{"formula": "InGaZnO4 in the amorphous state", "case": "Zn atom (bonded to 4 O; 3.94 Å from the defect) at interstitial H (charge -1; as a hydroxyl; nearest metals Zn at 2.4 Å, Ga at 2.5 Å, Ga at 2.7 Å, Zn at 2.9 Å and Zn at 2.9 Å)", "xc": "r²SCAN", "remark": "such values missed their lab check; a learned potential made the glass; it may ionize in a larger cell; metals trap two of the electrons, and in HSE06 such forms are almost never as stable as charge +1", "quadrupole coupling C_Q of ⁶⁷Zn [MHz]": 20.5, "field-gradient asymmetry η": 0.62}